Calculated properties

With r²SCAN-D4/SMD//B3LYP-D4, we obtain for In–As bond cleavage in In(OH)₂(H₂O)-AsH₂ (a cluster model of InAs) by OH⁻ in aqueous solution (etchant at 1 mol/L, no additional explicit waters, hydrolysis path) (remark: this method missed its lab check; the metal has fewer neighbors than in many solids, so may react far more easily than its film; the metal may hold too few waters; with so few waters the barrier may be far off; ωB97M-V's barriers on metals are below measured ones) a Δ‡G at 25 °C (greatest increase from the reactants or any preceding local minimum) of 101.9 kJ mol⁻¹ and a decadic logarithm of the Eyring–Polanyi rate per bond in s⁻¹ at 25 °C with etchant at 1 mol dm⁻³ of -5.1.
With DFT-HSE06, we obtain for interstitial O near the interface of amorphous Al2O3 on amorphous In3GaZn2O8 (1.4 Å into the amorphous Al2O3 from interface 2, bonded to 1 Al + 2 O at charge +2, bonded to 3 Al + 1 In at charge -2) (remark: one site in one model; one charge is only metastable; the glass itself may hold the carrier; this method missed its lab check; includes rebonding) a mass-weighted atomic displacement on charge capture or emission, ΔQ (+2/+1) of 9.6 amu^½ Å.
Calculations on an ordered monolayer of the carboxylic acid C13H10O2 (R-COOH → RCOO* + ½ H2, R = biphenyl-4-yl) on bare Au(111) substrate (Γ = 4.58 molecules nm⁻², 2/cell) with r²SCAN+rVV10 on rev-vdW-DF2 geometries (remark: this kind of calculation missed its lab check; such changes were mostly too negative; without the herringbone reconstruction) yield an overlayer-induced change in work function ΔW of -1.05 eV.
With r²SCAN+rVV10, we obtain for RP-phase Sr₅Ti₄O₁₃ co-doped with 2 La at the Sr site and 2 Sc at the Ti site per 2 f.u. (most stable ordering identified (P1̄), optimized at zero stress) (remark: not checked against measurements) a La effective coordination number of 8.5, a largest La displacement magnitude u_max from ideal positions of 0.03 Å, an average length of the bonds to titanium of 1.955 Å, a shortest Ti bond length of 1.922 Å, a Ti effective coordination number of 5.9 and a largest Ti displacement magnitude u_max from ideal positions of 0.12 Å.
With rev-vdW-DF2, we obtain for the band of the antisymmetric N-C stretch of CH2 bonded to C and N (mixed with the rock of CH3 bonded to C; one mode per cell) at the reacting site after the step O-H* + SiMe3(NEt2) → O-SiMe2(NEt2)* + CH4 on alpha-cristobalite SiO₂ (101) surface carrying 4.9 × 10¹⁴ single silanols/cm² (supercell cross-section 1.6 nm²) (remark: the product may have lower forms) a bond length averaged over the stretching bonds of 1.487 Å.
With HISS, we obtain for a defect pair of O at an interstitial site and O at an interstitial site in beta-silicon nitride (space group P6₃/m) (N↑ − N↓ equivalent to 0 μB at q = 0 and 1 μB at q = -1, higher-lying local minimum at q = 0) (remark: this method missed its lab check) a (1−/0) acceptor level above the valence band of 2.07 eV and a (1−/0) acceptor level below the conduction band of 4.56 eV.
Calculations on CH2NCH2 adsorbed on Pt(111) with optB88-vdW//rev-vdW-DF2 (remark: the same calculation in rev-vdW-DF2 missed its lab check) yield a formation energy (gas-phase references: CH₄, NH₃, H₂) of 1.97 eV.
With rev-vdW-DF2 on r²SCAN+rVV10 geometries, we obtain for one HCl molecule in amorphous TiSi2O6 (at one cell's lowest site, centred 2.96 Å from the nearest atom of the undisturbed glass, closest contact H to O 1.66 Å) (remark: not checked against measurements; a learned potential made the glass; for the intact gas, which may also react with the glass) a solution energy (relative to the free gas, negative if bound) of -0.49 eV.
Calculations on F at an interstitial site in rock-salt tantalum carbide (in the most stable geometry along its diffusion pathway) with DFT-r2SCAN (remark: not checked against measurements) yield a trace of the relaxation volume tensor of 13.2 Å3.
Calculations on initially bare Ag(111), after adsorbing 10.4 Br per nm² (0.86 nm² cell) with r²SCAN+rVV10 (remark: a rebuilt layer, which a real surface needn't reach; from a provisional projection) yield a bond-averaged Br–Ag ICOHP for added Br with 4-fold Ag coordination and at least one bonded Ag more than 0.6 Å above it of -0.84 eV and a mean Br–Ag bond index ICOBI for added Br located more than 0.6 Å below the topmost of its 4 bonded Ag of 0.15.
Calculations on MoF₆ on an otherwise clean Ta(110) surface (coverage 0.81 per nm², reacted: split into MoF4 (on Ta) and 2 × F (on Ta), 2 Mo-F bonds opened) with r²SCAN+rVV10 (remark: this method missed its lab check; other products may be lower) yield a reaction energy for chemisorption from the gas, with reaction at the surface (negative = exothermic) of -8.30 eV.
With transition-state theory on r²SCAN+rVV10 with PBEsol's prefactor, we obtain for a single Sn adatom on Rh(110) (remark: this method missed its lab check on barriers; the slab's magnetism may be an artefact) a k_hop,2 per path, second-easiest direction (T = 25 °C) of 3.1e-10 s⁻¹, a k_hop,2 per path, second-easiest direction (T = 100 °C) of 7.6e-06 s⁻¹, a k_hop,2 per path, second-easiest direction (T = 250 °C) of 0.76 s⁻¹ and a k_hop,2 per path, second-easiest direction (T = 400 °C) of 450 s⁻¹.
Calculations on Ni on In's site at the In core of the Lomer edge dislocation in cubic indium phosphide (InP) (space group F4̄3m) (Burgers vector 1/2⟨110⟩, line along ⟨110⟩, glide plane (001), core structure: 5/7 ring, one defect per 16.7 Å of line) with DFT-r2SCAN (remark: this method missed its lab check in Si; may be much too strong, as the cell's other dislocations add to the shear; the crystal between the cell's cores is strongly sheared) yield a defect–dislocation interaction energy at defect charge q = 0, with attraction counted as positive of 0.67 eV.
With r²SCAN on HSE06 geometries, we obtain for a defect pair of O-site F and O-site F in cubic yttrium oxide (space group Ia3̄) (charge +1, spin 1/2, about C1 symmetry, nucleus: O with 4 Y at 2.22 to 2.33 Å, 4.23 Å from the atom with the most spin) (remark: this charge is never the stable one; in a test radical the isotropic part was over 25% off the all-electron value) an isotropic ¹⁷O hyperfine constant A_iso of -13.3 MHz and a uniaxial hyperfine constant b of the oxygen-17 nucleus (A∥ = a + 2b) of -2.50 MHz.
Calculations on gaseous GeH2Me2 (name: dimethylgermane) with binary-encounter-Bethe (BEB) theory on G0W0 levels//ωB97X-D3(BJ) (remark: not checked against measurements) yield a rate coefficient for ionization by electron impact (Maxwell–Boltzmann distribution, k_BT_e = 2 eV) of 2.1e-16 m³/s, a rate coefficient for ionization by electron impact (Maxwell–Boltzmann distribution, k_BT_e = 3 eV) of 2e-15 m³/s, a rate coefficient for ionization by electron impact (Maxwell–Boltzmann distribution, k_BT_e = 5 eV) of 1.5e-14 m³/s and a rate coefficient for ionization by electron impact (Maxwell–Boltzmann distribution, k_BT_e = 10 eV) of 7.8e-14 m³/s.
Calculations on an extra Co atom in amorphous Hf2Si2O5N2 (mean over cells' lowest sites) with r²SCAN+rVV10 on r²SCAN geometries (remark: not checked against measurements; a learned potential made the glass; charge or spin leaves the guest in some cells) yield a (2+/3+) triple donor level above the valence band of 0.06 eV.
With DFT-r2SCAN, we obtain for a defect pair of Ga-site Zn and Ga-site Ge in gallium nitride (GaN) (charge 0, atom: Zn with 4 N at 2.00 to 2.07 Å, part of the defect) a ground-state partial charge on zinc from Bader analysis of 1.10 e.
Calculations on GaAs (F-43m) with Zr on 1.56% of the Ga sites (3.4×10²⁰ cm⁻³) (periodic array of neutral dopants, at the undoped r2SCAN lattice, no spin-orbit coupling) with LAK on r²SCAN geometries (remark: not checked against measurements) yield a conduction-band velocity normalised to the undoped value, after correction for supercell folding, at the energy to which one electron per dopant would fill the band of 0.90, a spectral weight retained by the unfolded CB at the energy that one electron per dopant would fill it to of 87 %, a contribution of zirconium orbitals to the conduction band at the hypothetical Fermi surface for one electron per dopant of 6.0 % and a contribution of the replaced host atom to the conduction band before doping, at the Fermi level for one electron per dopant of 0.9 %.
Calculations on the reaction Ru(dmpd)2* → Ru(CH3C(CH2)CC(CH2)CH3)(dmpd)* + H* on Ru(10-11) (dmpd: 2,4-dimethylpentadienyl) with harmonic transition-state theory on rev-vdW-DF2 (remark: this method missed its lab check on barriers; close to its periodic image, so may depend on the cell's size; the barrier may be far too high, as the path may not begin at the reactant's lowest pose) yield a log10 of the reverse rate coefficient in s⁻¹ per surface site at 300 °C, for unit coverages of the reacting species of -25.7.
With a mean-field microkinetic model on RPBE//rev-vdW-DF2 (worse than guessing on published processes), we obtain for Ni₂Al₃ deposition by thermal ALD with successive exposures of aluminum-terminated Ni₂Al₃(101̄1) to Ni(C5H7O2)2, Al(CH₃)₃ and H₂ (doses: 10 Pa for 2 s then 100 Pa for 10 s then 100 Pa for 10 s, with 5 s purges, acac: acetylacetonate) (remark: this model missed its lab check; the precursor already loosens a ligand as it lands; the model has no sink for the precursor's carbon, so any that stays limits growth; saturation is unsure, as dense layers rebuild the surface; no growth of Ni2Al3, with solid Al2O3 favoured; that may be false, as this functional puts deposition too far uphill) a net growth per cycle of aluminum at a deposition temperature of 100 °C of 0.00 atoms/nm² and a net growth per cycle of nickel at a deposition temperature of 100 °C of 0.00 atoms/nm².
Calculations on the exchange reaction RuF₅(g) + GeH₄(g) → RuHF₄(g) + GeH₃F(g) with r²SCAN-D4//ωB97X-D3(BJ) (remark: not checked against measurements) yield an enthalpy change from reactants to products at 298 K of -114.0 kJ mol⁻¹.
With RPBE//rev-vdW-DF2, we obtain for MoO₂Cl₂* dissociation to MoOCl₂* + O* on CO/Mo(321) with 7.2 CO species/nm² (cell cross-section 1.11 nm^2) (remark: the layer rearranges into a higher form than its reference, and a lower one may exist) a transition-state energy relative to the gas-phase reactant of -2.04 eV and an E_TS(covered) − E_TS(clean), both relative to the gas phase of 1.81 eV.
Calculations on a defect pair of H at an interstitial site and Sn-site Ga in rutile tin dioxide (space group P4₂/mnm) (charge +1, spin 1/2, about C1 symmetry, nucleus: Sn with 6 O at 2.06 to 2.08 Å, 4.67 Å from the atom with the most spin) with DFT-HSE06 (remark: the isotropic part lacks core polarization) yield a smallest-magnitude ¹¹⁹Sn A-tensor principal component of 13.0 MHz, an intermediate-magnitude principal value of the ¹¹⁹Sn hyperfine tensor of 13.0 MHz and a largest-magnitude principal value of the ¹¹⁹Sn hyperfine tensor of 14.1 MHz.
Calculations on an Al atom (in C3H7AlO; bonded to O, and to 3 O of the surface) of the adsorbed product of the step O-H* + O-AlMe(OiPr)* → (O)2Al(OiPr)* + CH4 (earlier: AlMe2(OiPr) monomer binds at O-H and loses Me as CH4) on InGaZnO₄ (amorphous, 6.9 surface OH per nm²) (coverage 0.86 × 10¹⁴ cm⁻²) with HSE06 ΔSCF on r²SCAN+rVV10 geometries (remark: not checked against measurements; one small patch, and a learned potential made the glass; the surface is metastable, as it has a lower form; the product may have lower forms) yield an Al 2p3/2 core-level shift relative to Al bonded to O and 2 C in gas-phase AlMe2(OiPr) of -0.45 eV.
With ωB97M-V/SMD//B3LYP-D4, we obtain for bond-breaking attack by two HF on the Si–O bond of the low-k SiOCH model cluster Si(OSiH₃)(CH₃)₂–OSiH₃ in water (extra explicit H2O: 3, etchant: 1 mol/L, preassociated, pathway: direct, no adduct) (remark: this method missed its lab check) a Gibbs energy change ΔG for forming the prereaction complex from the separated reactants at 25 °C of 32.4 kJ mol⁻¹, a ΔG(25 °C) for separated reactants → TS (Si–O cleavage with Si–F formation and 5 H transfers) of 77.3 kJ mol⁻¹ and a product-complex free energy at 25 °C, referenced to the free reactants of 22.9 kJ mol⁻¹.
Calculations on Si-site Au in zinc-blende Si₀.₅Ge₀.₅ (an ordered alloy, charge 0, spin 1/2, about Cs symmetry, nucleus: Si with 4 Ge at 2.40 to 2.42 Å, 4.5 Å from the atom with the most spin, mean of 2 alike) with r²SCAN on HSE06 geometries (remark: not the lowest state that a search found; the ground state is unsure; sensitive to the k-mesh) yield a local spin population from Voronoi analysis of 0.011 electrons.
Calculations on migration of the Br interstitial in orthorhombic titanium disilicide (TiSi₂) (space group Cmcm) (in its equilibrium configuration Br kicks out a host Si atom and occupies its site) with RPBE on rescaled r²SCAN geometries (remark: not checked against measurements; the lowest interstitial has a host atom off its site, which may take a high barrier to reach; the small cell strains the saddle, raising its energy; the barrier for three-dimensional diffusion is at rougher settings; one hop wasn't confirmed by a DFT saddle, so a barrier may be higher; a lower path may have been missed; reaching this path from the most stable site may cost more) yield a migration energy for three-dimensional diffusion excluding zero-point energy of 1.86 eV and a migration energy E_m for three-dimensional diffusion including r2SCAN ZPE of 1.87 eV.
With r²SCAN + T-matrix and Boltzmann transport, we obtain for N at an interstitial site in silicon (Si) (charge state -1, free-carrier scattering neglected, defect concentration 1 × 10²⁰ cm⁻³, T = 300 K, RTA) (remark: this method missed its lab check on dopants that give free carriers; rough, as an atom is too loosely held to be harmonic; its structure depends on the supercell's size) a frequency up to which the spectral thermal conductivity integrates to 50% of κ_lat of 1.9 THz and a phonon MFP at 50% thermal conductivity accumulation of 1100 nm.
Calculations on a single S adatom on the bare Ti termination of TiN(111) with rev-vdW-DF2 (remark: the program warned about an electronic state) yield a closest Ti separation at the energetically most favourable adsorption site of 2.42 Å, a perpendicular height over the clean surface's highest atom, in the most favorable site of 1.74 Å, a net Bader charge at the lowest-energy adsorption site of -1.13 e and an abs(m_s) of the adatom from Hirshfeld partitioning, lowest-energy adsorption site of 0.04 μB.
With r²SCAN on HSE06 geometries, we obtain for a defect pair of an Al monovacancy and Al-site Hf in sapphire (alumina) (charge -1, spin 1/2, about C1 symmetry, nucleus: O with 3 Al at 1.87 to 1.99 Å, with the most spin) (remark: in a test radical the isotropic part was over 25% off the all-electron value) an isotropic ¹⁷O hyperfine constant A_iso of -92.8 MHz and a uniaxial hyperfine constant b of the oxygen-17 nucleus (A∥ = a + 2b) of -111 MHz.
Calculations on SnSSe (Se-Sn-S from the top) on PtSe₂ halfway between AbC AbC and AbC BcA stacking (atomic planes listed from the bottom, A/B/C for anions, layers strained to share one in-plane unit cell) with optB86b-vdW (remark: not checked against measurements) yield a potential step (top vacuum minus bottom vacuum) of 272.2 mV.
With HSE06 (relaxed in HSE06) + transition-state theory with r²SCAN prefactors, we obtain for H_i defect in amorphous In-Nb oxide, cation ratio In:Nb = 5:1 (site average) (remark: a learned potential made the glass; not checked against measurements) a common logarithm of the proton jump frequency in s⁻¹ from one O to another over the lowest barrier, charge state +1, at 100 °C of 5.3, a common logarithm of the proton jump frequency in s⁻¹ from one O to another over the lowest barrier, charge state +1, at 250 °C of 7.4 and a common logarithm of the proton jump frequency in s⁻¹ from one O to another over the lowest barrier, charge state +1, at 400 °C of 8.6.